Compound, Space group, Functional, Energy of formation [eV/atom]
BaPd3ZnSi4, Cmcm, r²SCAN+rVV10, -0.50
rhombohedral Sr₃Zn₂Sn₂N₆, "R3̄m, rhombohedral", r²SCAN+rVV10, -0.49
hexagonal LaIr₂B₃, "P6/mmm, hexagonal", DFT (r2SCAN), -0.05
rhombohedral RbNbN₂, "R3̄m, rhombohedral", DFT-PBE, -0.56
tetragonal EuSe₃, "P4̄2₁m, tetragonal", r²SCAN+rVV10, -1.14
tetragonal Ca₂Mn₅Al₃, "I4/mmm, tetragonal", DFT (r2SCAN), -0.17
tetragonal C₄H₂P₂OCl₄, "P4̄2₁m, tetragonal", r²SCAN+D4, -0.36
CrTiO3, R3c, r²SCAN+rVV10, -2.84
trigonal HfSn₂O₆, "P3̄1m, trigonal", DFT (r2SCAN), -2.42
CaO4H4(O2), C2/m, DFT (r2SCAN), -0.93
orthorhombic CsTh₂Te₆, "Amm2, orthorhombic", r²SCAN+rVV10, -1.31
CsMg4Sb3, P4/mmm, DFT-PBE, -0.51
rhombohedral RbPbLu₄Te₄, "R3̄m, rhombohedral", DFT (r2SCAN), -1.28
monoclinic ordered Sr₀.₅Ca₀.₅SiN₂, "Pc, monoclinic", DFT (r2SCAN), -1.36
CaPt(CN)2, Immm, DFT (r2SCAN), -0.45
monoclinic Tl₄Ni₇(PO₄)₆, "Cm, monoclinic", r²SCAN+U, -1.94